Computed values

## ScGeTe3 (R-3, #148), carriers: electrons
HSE06 with spin-orbit coupling where it matters, at 300 K results
HSE06 electron DOS mass: 2.94 m_e

## FER-type zeolite SiO2 (001) (Immm, #71)
r2SCAN results
remark: may be polar
γ_surf: 1.16 J/m²
observed: SiO2 (amorphous): mean surface energy 0.26 J/m² (296 K, total surface energy (enthalpy), heat of solution)